We ran HSE06 on NpO5SrZn [C2/c] and found that its calculated direct band gap is 3.65 eV.

We ran r2SCAN on ordered Mg0.5Zn1.5Ga [Immm] and found that its bulk modulus K is 70 GPa.

When La2Pd3SnZn4 [P-4m2] is calculated with r2SCAN, the calculated Eg is 0.0 eV.

We ran r2SCAN on Ca6PdPt5 [Cmmm] and found that its Bader partial charge averaged over Ca sites is 1.36 e, its Bader partial charge averaged over Pd sites is -1.01 e and its Bader partial charge averaged over Pt sites is -1.43 e.

We ran r2SCAN on Na4Mn3TiS8 [R-3m] and found that its NN Ti–S separation is 2.46 angstrom, its NN Mn–S separation is 2.47 angstrom and its NN Na–S separation is 2.81 angstrom.

When H7N2O12P3Zn4 [P-1] is calculated with r2SCAN, the Pugh's ratio B/G is 1.83, the P-wave velocity VP is 4.44 km/s, the transverse speed of sound is 2.50 km/s, the average sound velocity is 2.78 km/s, the Debye temperature θD is 371 K and the κph,min is 1.1 W/m·K.

When C17H18N2O2 [P-1] is calculated with r2SCAN+rVV10, the CBM effective mass is 1.90 m0.

We ran HSE06 on KC2O4N5·2H2O [P1] and found that its calculated direct band gap is 3.86 eV and its calculated Eg (with SOC) is 3.82 eV.

When AgBi2Se5Sn [Cmc2_1] is calculated with r2SCAN+rVV10, the Fermi-level DOS including spin-orbit effects is 0.30 per eV per atom.

When Cu3NbO8Ta [P1] is calculated with r2SCAN shifted to the HSE06 gap, the refractive index at 32° from [001] at a wavelength of 589 nm is 2.06, the refractive index at 589 nm for light polarized at 50° to a is 2.26 and the refractive index at 589 nm for light polarized at 17° to b is 2.29.

When O2RbSc [P6_3/mmc] is calculated with r2SCAN, the Pugh's ratio B/G is 1.69, the P-wave velocity VP is 6.42 km/s, the transverse speed of sound is 3.70 km/s, the average sound velocity is 4.10 km/s, the Debye temperature θD is 500 K and the κph,min is 1.3 W/m·K.

We ran HSE06 on AgNpRbS3 [Cmcm] and found that its calculated Eg is 2.0 eV.